Calculated properties

formula; symmetry; method; distance to the next valence band [eV]
triclinic C18H30Ag6N4O18S2; P-1; r2SCAN+rVV10; 0.04